Calculated properties

| crystal | symmetry | case | theory | result |
|---|---|---|---|---|
| strontium bismuth niobate | Cmc2_1 | missing Nb atom | r2SCAN with HSE06 band edges | charge-state transition level (0/+) referenced to the VBM 0.77 eV |
| CuHg(SeO3)2 | P2_1/c | - | r2SCAN+U | Vzz at the Hg nucleus -25.2 ×10²¹ V/m²; asymmetry parameter of the electric field gradient at Hg 0.42 |
| Pt2Bi5 | C2/c | - | r2SCAN+rVV10 | Vzz at the Pt nucleus -1.82 ×10²¹ V/m²; asymmetry parameter of the electric field gradient at Pt 0.32 |
| NiIrZn | I4mm | - | DFT (r2SCAN) | Vzz at the Ir nucleus 8.38 ×10²¹ V/m²; asymmetry parameter of the electric field gradient at Ir 0.00 |
| Na2Zn(SeO4)2·2H2O | P-1 | at 300 K | DFT (r2SCAN) | percentage contribution of four-phonon processes to the scattering of heat-carrying phonons 19 |
| Co3NiPt12 | P4/mmm | - | r2SCAN with spin–orbit coupling | magnetic anisotropy constant K 0.73 MJ/m³; magnetic anisotropy energy (MAE) 0.26 meV per magnetic atom; anisotropy field 3.4 T; magnetic hardness parameter κ 1.74; upper limit of the energy product 60 kJ/m³ |
| copper carbodiimide | Cmcm | - | r2SCAN shifted to the HSE06 gap | refractive index na at 589 nm 2.39; refractive index for 589 nm light polarised parallel to the b-axis 1.97; real part of the refractive index for E ∥ c at 589 nm 7.43 |
| BaFe3Ge2 | P6_3/mmc | - | r2SCAN with spin–orbit coupling | magnetic anisotropy constant K 1.15 MJ/m³; magnetic anisotropy energy (MAE) 0.27 meV per magnetic atom |